Task: estimate the rev-vdW-DF2//r²SCAN+rVV10 result for the reaction Hf(OCH3)* + F* + CH3OH(g) → Hf(OCH3)2* + HF(g) at a top Hf atom (originally bonded to 6 F) on HfF4(100) (1.52 nm² cell) (remark: not checked against measurements; a state may be metastable).
Answer: energy of reaction for ligand uptake 0.22 eV

Q: What does HSE06 ΔSCF on r²SCAN+rVV10 geometries give for an O atom (bonded to 2 O) of gaseous ozone (O3) (molecule in vacuo)?
A: The O 1s binding energy (referenced to the vacuum level, calibrated to one measured line) is 547.52 eV and the O 1s BE shift from O with 2 bonded H neighbors in H2O vapor is 7.62 eV.

Task: estimate the rev-vdW-DF2 result for an ordered monolayer of the carboxylic acid C9H18O2 (R-COOH → RCOO* + ½ H2, R = octyl) on pristine W(110) (4.72 × 10¹⁴ molecules/cm², 1 per cell) (remark: this kind of calculation missed its lab check; such changes were mostly too negative).
Answer: work function shift ΔΦ on coating -2.27 eV

Q: What does rev-vdW-DF2//r²SCAN+rVV10 give for the reaction Al* + 3 F* + 3 SiI4(g) → Al vacancy + AlI3(g) + 3 SiFI3(g) at a top Al atom (originally bonded to 3 O and 3 F) on fluorinated (0001)-oriented alpha-phase Al2O3, fluorine areal density 15.3×10¹⁴ cm⁻² (in-plane supercell area: 1.37 nm2) (remark: r2SCAN+rVV10 missed its lab check on which materials etch)?
A: The total reaction energy per atom removed is 3.51 eV.

Q: What does r²SCAN-D4/SMD//B3LYP-D4 give for the aqueous cleavage of the Si-O bond of Si(OH)2F-OSiH3 (a cluster model of SiO2) by two HF (3 further explicit waters, etchant at 1 mol/L, its parts already together, associative path) (remark: this method missed its lab check; the change with temperature is unreliable)?
A: The lg(k/s⁻¹) per bond from Eyring theory at 80 °C and c(preassociated etchant) = 1 mol/L is 5.3.

Q: What does HSE06+rVV10 on r²SCAN+rVV10 geometries give for one Al atom on suspended single-layer 1H-WS2 with a vacancy cluster of one W plus three nearest-neighbour S atoms, cut from the top face (remark: the same calculation in r2SCAN+rVV10 missed its lab check)?
A: The binding energy at the most stable site, relative to the free atom (positive = bound) is 4.62 eV, the saddle-point energy for permeation relative to the free atom is -2.99 eV, the most favorable site energy, adatom on the perfect sheet as reference is -3.46 eV and the ETS for penetration vs. adatom on the pristine sheet is -1.83 eV.

Q: What does LDA give for monoclinic P21/c HfO2 with 6.25% La substitution on the cation sublattice and, on the O sublattice, 1.56% charge-compensating plus 1.56% uncompensated vacancies (0 GPa, Hf30La2O62 quasirandom supercell, single configuration) (remark: not checked against measurements)?
A: The shortest edge length of the pseudo-cubic unit cell is 5.060 Å, the intermediate pseudocubic lattice constant is 5.172 Å and the longest pseudocubic lattice parameter is 5.221 Å.

Task: estimate the r²SCAN+rVV10 on rescaled rev-vdW-DF2 geometries result for atomic oxygen incorporated interstitially just below the (111)-oriented Ir surface (weakest-bound O at 5.2 atoms/nm² (3/cell), most stable subsurface site at depth ≤ 2.15 Å, others still adsorbed) (remark: the same calculation in rev-vdW-DF2 missed its lab check on pure metals).
Answer: energy referenced to oxygen adsorbed on the surface 2.78 eV

Task: estimate the RPBE ΔSCF on r²SCAN+rVV10 geometries result for a surface Mo atom (bonded to O and 10 Mo, and to O and C of the adsorbate; 1.1 Å below the adsorbate-free surface's top heavy atom) beside intact adsorbed Mo(CO)6 on Mo(110), with half a layer of O in threefold hollows (2×1) (coverage 0.89 per nm²) (remark: its lab check passed, but had no case like this; at best metastable, as a reacted form is lower).
Answer: Mo 3d5/2 BE (vs. EF, one-point calibration to experiment) 228.24 eV and Mo 3d5/2 chemical shift referenced to the substrate's own Mo 3d5/2 line 0.34 eV

Q: What does transition-state theory on r²SCAN+rVV10 give for the reaction Si-O + HF → Si-F + H-O of one molecule with one Si-O bond in amorphous SiO2 (densified) (breaking one 1.65 Å bond, chosen for its low saddle-point energy, between an attacked Si with 4 O ligands and a leaving O linking 2 Si at an angle of 124°) (remark: not checked against measurements; the glass is a bond-switching model; no tunnelling or back reaction)?
A: The common logarithm of the preexponential factor A in s⁻¹ (T = 900 °C, zero-point contribution included) is 13.4.

Task: estimate the r2SCAN result for Ti on Si's site next to interstitial H in beta-Si3N4 (P63/m) (charge -1, Cs symmetry, local vibrational mode: the 6th highest of 8, mostly of atoms other than the defect's H, in a phonon gap) (remark: its lab check passed, but had no case like this).
Answer: harmonic frequency ω 801 cm^-1 and harmonic frequency ω with nitrogen-15 substituted for one nitrogen-14 atom at a distance of 2.12 Å from the defect's hydrogen 790 cm^-1

Q: What does r²SCAN+rVV10 give for a Pca2_1 Hf0.5Zr0.5O2 (011) slab in vacuum (8 cation layers) (polar axis c, Hf and Zr in alternate planes, at +3% biaxial strain, with 1 × (OH⁻ added on the positive face and H⁺ added on the negative face) per 40 Å² cell) (remark: not checked against measurements)?
A: The ECoN in cation layer 7 (numbered from the positive face of the polarization) is 6.5 and the ECoN in cation layer 8 (numbered from the positive face of the polarization) is 5.1.